Simulation summary

## zircon-type hafnium silicate, F–vacancy complex (F$_{\mathrm{O}}$–V$_{\mathrm{Hf}}$), C1 geometry, q = -1
PBEsol at r2SCAN's lattice results
fluorine–silicon bond distance in the defect center: 1.625 Å
O-O bond distance at the defect site: 1.475 Å